bare w-ZnO(10-10), surface Zn atom (bonded to H and 3 O; 0.9 Å below the adsorbate-free surface's top heavy atom) beside the adsorbed product of the step SiH3* → SiH2* + H* (earlier: SiH3(NiPr2) dissociates at its bond to NiPr2), surface coverage 0.75 nm⁻²
functional: PBEsol ΔSCF on r²SCAN+rVV10 geometries
remark: its lab check passed, but had no case like this; its calibration, in a metal, may not carry over; the product may have lower forms
BE(Zn 2p3/2) relative to E_vac of the surface prior to adsorption (single-line experimental calibration): 1026.57 eV